Simulation summary

DFT-r2SCAN gives GeO4Ti (Cmmm) (temperature: 300, grain: 20) a r2SCAN-BTE phonon thermal conductivity at 300 K, maximised over all directions of 29.31 W/m·K, an isotope-pure κph at T = 300 K, averaged over directions (BTE, r2SCAN) of 19.75 W/m·K, a four-phonon contribution to the total scattering rate of heat-carrying phonons at 300 K (BTE, r2SCAN) of 7 % and a mean free path above which phonons carry half of the heat at 300 K (Boltzmann transport, r²SCAN) of 23.2 nm. DFT-r2SCAN predicts that Chevrel-phase BaMo6S8 (wavelength: 555, thickness: 200) (remark: only rough, in a semimetal) has an intermediate principal plasma energy normalized to the largest of 0.78. DFT-r2SCAN predicts that SrLaPt2Si2 (strontium lanthanum platinum silicide) (Imm2) has a formation energy of -1.10 eV/atom. DFT-r2SCAN predicts that NaMo2S4 (sodium molybdenum sulfide) (Pnnm) has a smallest principal plasma frequency ħω_p of 0.90 eV, a solar absorptivity of a planar surface of 69 %, a LSPR quality factor −ε′/ε″ (λ = 633 nm) of 0.00, an optical reflectivity at a wavelength of 633 nm of 29 %, a visible light transmission (VLT) at 10 nm film thickness of 52 % and a polarization-dependent reflectance difference (633 nm) of 17 points. DFT-r2SCAN predicts that ZnTiN2 (zinc titanium nitride) (I-42d) has a magnetic moment of 0.00 μB/atom. DFT-r2SCAN gives Cs2BeTiO4 (cesium beryllium titanium oxide) (Pnma) a V/N of 18.2 Å3/atom. r²SCAN+rVV10 gives BaZrSe3 (Cmc21) a density ρ of 5.47 g/cm3, an energy above the convex hull of competing phases of 74 meV per atom and a cohesive energy of the solid of 5.15 eV/atom. Experiment gives PbSe (Fm-3m) an electron mass of 0.3 m_e (density-of-states). r²SCAN+rVV10 predicts that PbSe (lead selenide) (Cmcm) has an electron effective mass of 0.21 m₀. When PbI2 (P-3m1) is measured, the density is 6.16 g/cm³ (2H) and the cohesive energy is 2.02 eV per atom (heats of formation). r²SCAN+rVV10 predicts that 2H-PbI2 (P-3m1) has a density ρ of 6.03 g/cm3, an energy above the convex hull of competing phases of -732 meV per atom and a cohesive energy of the solid of 2.74 eV/atom. DFT-r2SCAN gives Na2OSnTe (Immm) (gap: own, wavelength: 589, thickness: 500) a theoretical offset of the absorption edge above Eg of 0.44 eV, a theoretical EP at the smallest direct gap of 0.00 eV, a n(589 nm) of 3.12 and a birefringence (λ = 589 nm) of 1.310. DFT-r2SCAN gives LiAlC (lithium aluminum carbide) (F-43m) a formation energy of -0.20 eV/atom. DFT-r2SCAN gives LuHfO3F (P21) a high-frequency dielectric constant of 3.88, a min. optical phonon freq. (Γ point) of 101 cm^-1, a maximum phonon frequency ω_max at Γ (with NAC) of 745 cm^-1 and an average frequency ω_avg of the polar lattice vibrations of 224 cm^-1. DFT-r2SCAN predicts that CsHgSb (P63/mmc) has a formation energy of -0.49 eV/atom. r²SCAN+rVV10, from the optical spectrum predicts that Ca2Tl5N (calcium thallium nitride) (P-3m1) (wavelength: 633, thickness: 10) has a ħω_p (Drude) of 4.20 eV. DFT-r2SCAN predicts that AsCuGeHf (P4/nmm) has a density ρ of 9.89 g/cm3, an energy above the convex hull of competing phases of 19 meV per atom, a cohesive energy of the solid of 4.81 eV/atom and a DOS(EF) of 0.13 per eV per atom. DFT-r2SCAN gives LiAlH4 (lithium aluminum hydride) (P21/c) a Raman shift of the strongest line from 1500 to 3000 cm⁻¹ of 1668 cm^-1, a scattering efficiency S of the strongest band at Raman shifts from 1500 to 3000 cm⁻¹ of 580.4 10⁻⁹ per cm and steradian, a Raman efficiency summed over all non-longitudinal modes between 1500 and 3000 cm⁻¹ of 603.4 10⁻⁹ per cm and steradian and an area of the most intense Raman band in the 1500–3000 cm⁻¹ range as a percentage of the full-spectrum area of 66 %.